First-principles data

* Ti45Si30O25 in the amorphous state, melt-quenched: GGA-PBEsol (remark: a learned potential made the glass) closest O···O contact 2.29 Å, minimum O–Si nearest-neighbour separation 2.37 Å, minimum O–Ti nearest-neighbour separation 1.83 Å, closest Si···Si contact 2.30 Å, minimum Si–Ti nearest-neighbour separation 2.43 Å, closest Ti···Ti contact 2.49 Å
* Co2Si (Pnma), randomly placed interstitial O atoms, 3.1 per 100 lattice sites, begun with parallel moments: GGA-PBEsol d_min(O–O) 3.62 Å, d_min(O–Si) 1.78 Å, d_min(O–Co) 1.97 Å, d_min(Si–Si) 2.77 Å, d_min(Si–Co) 2.15 Å, d_min(Co–Co) 2.37 Å